| compound | case | theory | remark | result |
|---|---|---|---|---|
| layered hexagonal GaN doped with 8.33 cat% Nd, held flat | fully relaxed, single Ga44Nd4N48 SQS | r2SCAN+rVV10 | - | effective CN of Ga 3.6; mean interatomic distance from Ga to its bonded neighbors 1.951 Å; effective CN of Nd 4.5; mean interatomic distance from Nd to its bonded neighbors 2.299 Å; effective CN of N 3.4; mean interatomic distance from N to its bonded neighbors 1.955 Å |
| wurtzite-type GaN with indium substituted on 8.33% of the cation sites | (0001) film, -1% biaxial strain, one Ga44In4N48 SQS | r2SCAN+rVV10 | - | effective CN of Ga 4.0; mean interatomic distance from Ga to its bonded neighbors 1.939 Å; effective CN of In 4.0; mean interatomic distance from In to its bonded neighbors 2.103 Å; effective CN of N 3.9; mean interatomic distance from N to its bonded neighbors 1.947 Å |
| zinc- and silicon-codoped wurtzite GaN, with 8.33% and 8.33% of cation sites occupied, respectively | fully relaxed, single Ga40Zn4Si4N48 SQS | r2SCAN+rVV10 | - | effective CN of Ga 3.9; mean interatomic distance from Ga to its bonded neighbors 1.938 Å; effective CN of Zn 4.0; mean interatomic distance from Zn to its bonded neighbors 2.009 Å; effective CN of Si 4.0; mean interatomic distance from Si to its bonded neighbors 1.783 Å |
| layered hexagonal GaN doped with 33.3 cat% Sc, held flat | epitaxially strained to the (0001) plane of the wurtzite phase at +2% biaxial strain, single Ga32Sc16N48 SQS | r2SCAN+rVV10 | - | effective CN of Ga 3.4; mean interatomic distance from Ga to its bonded neighbors 1.924 Å; effective CN of Sc 4.3; mean interatomic distance from Sc to its bonded neighbors 2.085 Å; effective CN of N 3.6; mean interatomic distance from N to its bonded neighbors 1.971 Å |
| tetragonal (P42/nmc) Hf0.5Zr0.5O2 with Ga on 6.25% of the cation sites, Sc on 6.25% of the cation sites and compensating vacancies on 3.12% of the O sites | stress-free, one quasi-random Hf14Zr14Ga2Sc2O62 cell | r2SCAN+rVV10 | - | effective CN of Ga 4.1; mean interatomic distance from Ga to its bonded neighbors 1.893 Å; effective CN of Hf 6.9; mean interatomic distance from Hf to its bonded neighbors 2.143 Å; effective CN of Zr 6.7; mean interatomic distance from Zr to its bonded neighbors 2.151 Å |
| GaN:Mg,Zr (25 and 25 cat%, respectively), layered hexagonal structure with the layers fixed flat | fully relaxed, single Ga24Mg12Zr12N48 SQS | r2SCAN+rVV10 | - | effective CN of Ga 3.9; mean interatomic distance from Ga to its bonded neighbors 1.996 Å; effective CN of Mg 4.5; mean interatomic distance from Mg to its bonded neighbors 2.135 Å; effective CN of Zr 4.5; mean interatomic distance from Zr to its bonded neighbors 2.112 Å |
| zinc-blende-type Ga0.75Sc0.25N alloyed with Lu at a cation fraction of 16.7% | fully relaxed, single Ga28Sc12Lu8N48 SQS | r2SCAN+rVV10 | - | effective CN of Ga 4.0; mean interatomic distance from Ga to its bonded neighbors 1.973 Å; effective CN of Sc 4.0; mean interatomic distance from Sc to its bonded neighbors 2.079 Å; effective CN of Lu 4.0; mean interatomic distance from Lu to its bonded neighbors 2.159 Å |
| wurtzite-type GaN with boron substituted on 8.33% of the cation sites | (0001) film, -2% biaxial strain, one Ga44B4N48 SQS | r2SCAN+rVV10 | - | effective CN of Ga 4.0; mean interatomic distance from Ga to its bonded neighbors 1.919 Å; effective CN of B 3.9; mean interatomic distance from B to its bonded neighbors 1.627 Å; effective CN of N 3.7; mean interatomic distance from N to its bonded neighbors 1.869 Å |
| rock salt GaN with Zn on 12.5% of the cation sites and Zr on 12.5% of the cation sites | stress-free, one quasi-random Ga36Zn6Zr6N48 cell | r2SCAN+rVV10 | - | effective CN of Ga 5.8; mean interatomic distance from Ga to its bonded neighbors 2.116 Å; effective CN of Zr 5.9; mean interatomic distance from Zr to its bonded neighbors 2.189 Å; effective CN of Zn 5.8; mean interatomic distance from Zn to its bonded neighbors 2.199 Å |
| wurtzite GaN with La on 25% of the cation sites | stress-free, one quasi-random Ga36La12N48 cell | r2SCAN+rVV10 | - | effective CN of Ga 3.9; mean interatomic distance from Ga to its bonded neighbors 1.973 Å; effective CN of La 4.1; mean interatomic distance from La to its bonded neighbors 2.369 Å; effective CN of N 3.3; mean interatomic distance from N to its bonded neighbors 1.996 Å |
| rs-GaN with 8.33 cation% Li and 8.33 cation% Nb | fully relaxed, single Ga40Li4Nb4N48 SQS | r2SCAN+rVV10 | - | effective CN of Ga 5.8; mean interatomic distance from Ga to its bonded neighbors 2.101 Å; effective CN of Nb 5.4; mean interatomic distance from Nb to its bonded neighbors 2.071 Å; effective CN of Li 5.9; mean interatomic distance from Li to its bonded neighbors 2.216 Å |
| layered hexagonal GaN doped with 16.7 cat% Nd, held flat | fully relaxed, single Ga40Nd8N48 SQS | r2SCAN+rVV10 | - | effective CN of Ga 3.5; mean interatomic distance from Ga to its bonded neighbors 1.952 Å; effective CN of Nd 4.5; mean interatomic distance from Nd to its bonded neighbors 2.322 Å; effective CN of N 3.2; mean interatomic distance from N to its bonded neighbors 1.966 Å |
| zinc-blende-type GaN alloyed with La at a cation fraction of 4.17% | fully relaxed, single Ga46La2N48 SQS | r2SCAN+rVV10 | - | effective CN of Ga 4.0; mean interatomic distance from Ga to its bonded neighbors 1.951 Å; effective CN of La 4.0; mean interatomic distance from La to its bonded neighbors 2.305 Å; effective CN of N 3.9; mean interatomic distance from N to its bonded neighbors 1.953 Å |
| wurtzite GaN with Zn on 33.3% of the cation sites and Ta on 16.7% of the cation sites | stress-free, one quasi-random Ga24Zn16Ta8N48 cell | r2SCAN+rVV10 | - | effective CN of Ga 3.9; mean interatomic distance from Ga to its bonded neighbors 1.946 Å; effective CN of Ta 3.9; mean interatomic distance from Ta to its bonded neighbors 1.948 Å; effective CN of Zn 3.8; mean interatomic distance from Zn to its bonded neighbors 2.018 Å |
| magnesium- and niobium-codoped wurtzite GaN, with 25% and 12.5% of cation sites occupied, respectively | fully relaxed, single Ga30Mg12Nb6N48 SQS | r2SCAN+rVV10 | - | effective CN of Ga 3.9; mean interatomic distance from Ga to its bonded neighbors 1.951 Å; effective CN of Nb 3.9; mean interatomic distance from Nb to its bonded neighbors 1.951 Å; effective CN of Mg 3.9; mean interatomic distance from Mg to its bonded neighbors 2.048 Å |
| wurtzite GaN with Ca on 25% of the cation sites and Ta on 12.5% of the cation sites | stress-free, one quasi-random Ga30Ca12Ta6N48 cell | r2SCAN+rVV10 | - | effective CN of Ga 3.7; mean interatomic distance from Ga to its bonded neighbors 1.958 Å; effective CN of Ta 3.9; mean interatomic distance from Ta to its bonded neighbors 1.952 Å; effective CN of Ca 4.0; mean interatomic distance from Ca to its bonded neighbors 2.270 Å |
| zinc- and zirconium-codoped wurtzite GaN, with 8.33% and 8.33% of cation sites occupied, respectively | fully relaxed, single Ga40Zn4Zr4N48 SQS | r2SCAN+rVV10 | - | effective CN of Ga 4.0; mean interatomic distance from Ga to its bonded neighbors 1.948 Å; effective CN of Zn 4.0; mean interatomic distance from Zn to its bonded neighbors 2.034 Å; effective CN of Zr 4.0; mean interatomic distance from Zr to its bonded neighbors 2.058 Å |
| (Ga, Ta) co-doped anatase TiO2 (2 Ga_Ti + 2 Ta_Ti in 8 f.u.) | most stable configuration found, cell and ions fully relaxed, C2/m symmetry | r2SCAN+rVV10 | not checked against measurements | effective coordination number (ECN) of gallium 5.9; maximum displacement of gallium atoms from their ideal sites 0.03 Å; ⟨Ta–X⟩ bond length 1.971 Å; shortest nearest-neighbour bond length at Ta sites 1.917 Å; effective coordination number (ECN) of tantalum 5.9; maximum displacement of tantalum atoms from their ideal sites 0.06 Å |
| yttrium- and gallium-doped Pca2_1 Hf0.5Zr0.5O2 with the two dopants on 6.25% and 6.25% of the cation sites respectively and 3.12% of the O sites vacant for charge compensation | fully relaxed, single Hf14Zr14Y2Ga2O62 SQS | r2SCAN+rVV10 | - | effective CN of Ga 5.1; mean interatomic distance from Ga to its bonded neighbors 1.969 Å; effective CN of O 3.3; mean interatomic distance from O to its bonded neighbors 2.123 Å |
| layered hexagonal (held flat) GaN with Y on 8.33% of the cation sites | clamped to the wurtzite phase's (0001) plane at +2% biaxial strain, one quasi-random Ga44Y4N48 cell | r2SCAN+rVV10 | - | effective CN of Ga 3.2; mean interatomic distance from Ga to its bonded neighbors 1.897 Å; effective CN of Y 4.4; mean interatomic distance from Y to its bonded neighbors 2.200 Å; effective CN of N 3.1; mean interatomic distance from N to its bonded neighbors 1.904 Å |
| zinc-blende-type GaN alloyed with Zn and Mo at cation fractions of 12.5% and 4.17%, respectively | fully relaxed, single Ga40Zn6Mo2N48 SQS | r2SCAN+rVV10 | - | effective CN of Ga 3.9; mean interatomic distance from Ga to its bonded neighbors 1.943 Å; effective CN of Zn 3.7; mean interatomic distance from Zn to its bonded neighbors 2.002 Å; effective CN of Mo 3.9; mean interatomic distance from Mo to its bonded neighbors 1.868 Å |
| strontium- and germanium-codoped wurtzite GaN, with 8.33% and 8.33% of cation sites occupied, respectively | fully relaxed, single Ga40Sr4Ge4N48 SQS | r2SCAN+rVV10 | - | effective CN of Ga 3.9; mean interatomic distance from Ga to its bonded neighbors 1.950 Å; effective CN of Sr 4.0; mean interatomic distance from Sr to its bonded neighbors 2.367 Å; effective CN of Ge 3.9; mean interatomic distance from Ge to its bonded neighbors 1.897 Å |
| layered hexagonal GaN doped with 16.7 cat% Gd, held flat | epitaxially strained to the (0001) plane of the wurtzite phase at +2% biaxial strain, single Ga40Gd8N48 SQS | r2SCAN+rVV10 | - | effective CN of Ga 3.3; mean interatomic distance from Ga to its bonded neighbors 1.908 Å; effective CN of Gd 4.4; mean interatomic distance from Gd to its bonded neighbors 2.244 Å; effective CN of N 3.0; mean interatomic distance from N to its bonded neighbors 1.924 Å |
| wurtzite GaN with Ca on 16.7% of the cation sites and Zr on 16.7% of the cation sites | stress-free, one quasi-random Ga32Ca8Zr8N48 cell | r2SCAN+rVV10 | - | effective CN of Ga 3.9; mean interatomic distance from Ga to its bonded neighbors 1.963 Å; effective CN of Ca 4.0; mean interatomic distance from Ca to its bonded neighbors 2.289 Å; effective CN of Zr 4.0; mean interatomic distance from Zr to its bonded neighbors 2.069 Å |